First-principles data

compound  symmetry  system  method  result
monoclinic BInN2  Cm, monoclinic  +3% strain along [010], no Poisson relaxation  MACE-MPA-0 (machine-learned potential)  energy relative to the unstrained structure 14.80 meV/atom; uniaxial stress (tension positive) 12.87 GPa
tetragonal CdO2Sn  P4mm, tetragonal  -  PBEsol  computed band gap 0.60 eV
orthorhombic O6Pb2TiZr  Amm2, orthorhombic  -  LDA  cell volume per atom 13.1 Å³ per atom
tetragonal CdMg2O4Zn  P4/mmm, tetragonal  -  SevenNet-l3i5 (machine-learned potential)  GH 68.09 GPa; VRH Young's modulus 178.6 GPa; C11 234.1 GPa; C12 121.1 GPa; C13 117.6 GPa; C33 241.5 GPa